First-principles data

[r²SCAN] Ca₂LaNbO₆ (space group Pc, No. 7): rms displacement u_rms of Nb along [100] at T = 298 K = 0.064 Å, r.m.s. amplitude of vibration of niobium parallel to the b axis at 298 K = 0.063 Å, root-mean-square displacement of niobium along the c axis at 298 K = 0.065 Å, rms displacement u_rms of O along [100] at T = 298 K = 0.093 Å, r.m.s. amplitude of vibration of oxygen parallel to the b axis at 298 K = 0.092 Å, root-mean-square displacement of oxygen along the c axis at 298 K = 0.101 Å
[r²SCAN] Zn3ScGaO6 (space group R3m): elastic stiffness constant C11 = 258 GPa, elastic stiffness constant C12 = 142 GPa, elastic stiffness constant C13 = 117 GPa, elastic stiffness constant C33 = 276 GPa, elastic stiffness constant C44 = 48.8 GPa, elastic stiffness constant C14 = -4.0 GPa